CaBrCl in Cmmm, orthorhombic by PET-MAD-S 1.6 (machine-learned potential) (remark: without LO-TO splitting) → maximum zone-center phonon frequency (no LO-TO splitting) 235 cm-1